Simulation summary

formula  symmetry  system  method  remark  result
film of Pd(001) on rock salt-type NbN(001)  -  -  r²SCAN+rVV10  -  work of interfacial separation per unit area 2.94 J/m2; Wad (capped at 2γ_metal) 2.94 J/m2; Young's contact angle 66.3 degrees; film–substrate separation 1.99 Å
Fm-3m Al(110) on Fm-3m CsF(110), fit 4  -  -  r²SCAN+rVV10  this method failed a lab check: work of separation  interface separation energy 0.581 J/m2
Pnma Co2Si(100)/Pm-3m Ca3BiN(110)  -  -  r²SCAN+rVV10  this method failed a lab check: work of separation  interface separation energy 2.15 J/m2
P63/mmc Sr(0001)/R-3 Zn2SiO4(21-31) interface  -  -  r²SCAN+rVV10 with HSE06 band edges  this method failed a lab check: a barrier's change between two metals on one substrate  Ec − EF at the interface 0.465 eV; EF − Ev at the interface 4.39 eV
Hg2Ca3  P4/mbm  (100) face  DFT-r2SCAN  -  surface energy σ 0.66 J/m2
P4/nmm LaCuOS(001)/Fd-3m Si(110), lattice match 4  -  -  r²SCAN+rVV10 with HSE06 band edges  -  valence-band offset (LaCuOS minus Si) -0.350 eV; conduction-band offset (LaCuOS minus Si) 1.39 eV
RhTe2/1L-PtSe2 junction  -  -  r²SCAN+rVV10 with HSE06 band edges  this method failed a lab check: a barrier's change between two contacts, against spectra  Ec − EF at the interface 0.832 eV; EF − Ev at the interface 0.910 eV
Fm-3m K2PtCl6(110)/P42/mnm SnO2(110)  -  -  r²SCAN+rVV10 with HSE06 band edges  -  valence-band offset (K2PtCl6 minus SnO2) 0.776 eV; conduction-band offset (K2PtCl6 minus SnO2) 0.848 eV
ZrSSe/PtTeSe vdW heterojunction  -  -  r²SCAN+rVV10  -  interlayer binding energy per unit area 14.5 meV Å⁻²; interfacial distance 3.37 Å; interface dipole Δ 0.0422 eV
P-6m2 WC(10-10)/P-3m1 La2O3(01-11), lattice match 3  -  -  r²SCAN+rVV10  -  smallest cross-interface atomic separation 1.38 Å; interface dipole Δ 2.01 eV
P4/mmm FePt(001)/P-43m Cu3TaS4(100) interface  -  -  r²SCAN+rVV10 with HSE06 band edges  this method failed a lab check: a barrier's change between two metals on one substrate  Ec − EF at the interface 1.06 eV; EF − Ev at the interface 1.79 eV
Pbcm PbO(100)/P-3m1 CaMg2Sb2(10-11)  -  -  r²SCAN+rVV10 with HSE06 band edges  -  valence-band offset (PbO minus CaMg2Sb2) -2.04 eV; conduction-band offset (PbO minus CaMg2Sb2) -0.320 eV
film of NiAl(110) on BaO-terminated cubic perovskite-type BaZrO3(001)  -  -  r²SCAN+rVV10 with HSE06 band edges  -  Ec − EF at the interface 1.60 eV
Pt2Ge/Si(100) interface  -  -  r²SCAN with HSE06 band edges  -  Ec − EF at the interface 0.673 eV; EF − Ev at the interface 0.446 eV
Fm-3m Cu(111) on I-42m Zr3GeO8(103), fit 2  -  -  r²SCAN+rVV10 with HSE06 band edges  this method failed a lab check: a barrier's change between two metals on one substrate  Ec − EF at the interface 2.30 eV; EF − Ev at the interface 3.42 eV
Zr2Se  P63/mmc  -  DFT-r2SCAN  -  magnetic moment 0.00 μ_B/atom
Pbam PbZrO3(011) on Pmn21 Cu3AsS4(010)  -  -  r²SCAN+rVV10  -  interface separation energy 0.533 J/m2; smallest cross-interface atomic separation 1.95 Å; interface dipole Δ 0.173 eV
TiThGe3  P63/mmc  -  DFT-r2SCAN  -  mean atomic volume 19.8 Å^3/atom
P4/nmm PaAs2(001)/P21/c Ag2SiS3(001)  -  -  r²SCAN+rVV10  -  smallest cross-interface atomic separation 2.52 Å; interface dipole Δ 0.258 eV
SnSb2Te4/WSTe vdW heterojunction  -  -  r²SCAN+rVV10 with HSE06 band edges  this method failed a lab check: barrier for holes  valence-band offset (WSTe minus SnSb2Te4) 0.289 eV
I-42m Cu2ZnSiTe4(103)/Pnma SnSe(100)  -  -  r²SCAN+rVV10  -  interface separation energy 0.361 J/m2; smallest cross-interface atomic separation 2.43 Å; interface dipole Δ 0.364 eV
P-6m2 WN(10-10)/R-3m CdCN2(11-20), lattice match 3  -  -  r²SCAN+rVV10  -  smallest cross-interface atomic separation 2.25 Å; interface dipole Δ 1.53 eV
P-43m Cu3NbSe4(110) on P63/mmc WSe2(0001)  -  -  r²SCAN+rVV10  -  interface separation energy 0.332 J/m2; smallest cross-interface atomic separation 2.37 Å; interface dipole Δ 0.554 eV
Ca on AlP(110)  -  -  r²SCAN with HSE06 band edges  this method failed a lab check: a barrier's change between two contacts on one III–V crystal; this method failed a lab check: a barrier's change between two nitrides or other such compounds on Si or Ge  Ec − EF at the interface 0.468 eV; EF − Ev at the interface 1.79 eV
C2/m Zn2V2O7(110)/R3m MoS2(0001)  -  -  r²SCAN+rVV10  -  interface separation energy 0.272 J/m2; smallest cross-interface atomic separation 2.91 Å; interface dipole Δ 0.0777 eV
Ge3Te2Se  P3m1  -  r²SCAN+rVV10  -  bulk elastic modulus 39 GPa
I4/mmm TiAl3(112)/P21/c TaON(100) interface  -  -  r²SCAN+rVV10 with HSE06 band edges  this method failed a lab check: a barrier's change between two metals on one substrate  Ec − EF at the interface 0.293 eV; EF − Ev at the interface 2.78 eV
P42/nmc ZrO2(001) on I41/a CaWO4(001)  -  -  r²SCAN+rVV10  -  interface separation energy 2.11 J/m2; smallest cross-interface atomic separation 2.27 Å; interface dipole Δ 0.0497 eV
C2/m ZnV2O6(10-1)/Fd-3m Si(110)  -  -  r²SCAN+rVV10  -  interface separation energy 1.79 J/m2; smallest cross-interface atomic separation 1.66 Å; interface dipole Δ 0.490 eV
P63/mmc Tc(10-11)/Cmcm ZrSi(111)  -  -  r²SCAN+rVV10  -  interface separation energy 4.81 J/m2; smallest cross-interface atomic separation 2.46 Å; contact potential difference (CPD) 0.624 eV
Fm-3m GeTe(100)/P63/mmc WSe2(0001), lattice match 2  -  -  r²SCAN+rVV10 with HSE06 band edges  -  valence-band offset (GeTe minus WSe2) 0.795 eV; conduction-band offset (GeTe minus WSe2) -0.339 eV
P63/mmc MoTe2(0001)/Fd-3m C(100)  -  -  r²SCAN+rVV10  -  smallest cross-interface atomic separation 2.33 Å